Calculated properties

We ran PBEsol on Ru2 Si2 Yb1 (I4/mmm, No. 139) and found that its cell volume per atom is 16.2 Å³ per atom.